First-principles data

formula; space group; theory; bulk modulus B0 [GPa]
NiS₂SeY₄; P2/m, No. 10; DFT (r2SCAN); 80
ScTa4Mn5; P4/mmm; DFT (r2SCAN); 152
NdS₂Tl; R3̄m, No. 166; r²SCAN+rVV10; 49
CsCuBr3; C2221; r²SCAN+rVV10; 18
Ca4MnN4; Pnma; DFT (r2SCAN); 71
Bi₃Rh₆SiSr; P6̄m2, No. 187; DFT (r2SCAN); 140
Ag₂AlBaSe₄; I222, No. 23; r²SCAN+rVV10; 49
Al₄CoNi₃; P4/mmm, No. 123; DFT (r2SCAN); 177
AgGa₄Sn; C2/m, No. 12; DFT (r2SCAN); 59
BiCu3Co4O12; Im-3; r²SCAN+U; 243
Ba₃C₃IrN₃; P6₃/m, No. 176; DFT (r2SCAN); 55
Y6SiTe5; C2/m; r²SCAN+rVV10; 64
Na₄O₅Se; P1̄, No. 2; DFT (r2SCAN); 54
AlFe₃Si₂; P4/mmm, No. 123; DFT (r2SCAN); 247
MnPdSi; P6̄2m, No. 189; DFT (r2SCAN); 143
VPt5; Cmmm; DFT (r2SCAN); 256